First-principles data

Calculations on Pt_Ni in hexagonal close-packed Ni (sublattice concentration 1/36) with LDA yield a density of states within about 0.4 eV of the Fermi energy of 1.700 states/eV per atom, a spin polarisation near the Fermi level of -63.54 %, a net μ_spin per cell of 22.5 μB and a largest atomic spin magnetic moment of 0.645 μB.
With optB88-vdW, we obtain for Cd_Si in A15 Mo3Si (Pm-3n, #223) (doped with 25% cadmium) a density of states within about 0.4 eV of the Fermi energy of 0.495 states/eV per atom.